Formula; Space group; Theory; Result
MgIn2Cl6; R3, No. 146; HSE06; "calculated smallest direct gap 3.17 eV; calculated Eg (with SOC) 2.22 eV"
monocalcium gallate; Pna21, No. 33; HSE06; calculated E_gap 4.87 eV
Ca3Al2C2O2; R-3m, No. 166; HSE06; magnetic moment per atom 0.00 μ_B/atom
InGa3O6; Cm, No. 8; HSE06; HSE06 BTE lattice thermal conductivity κL in the best-conducting direction at 300 K 4.29 W/m-K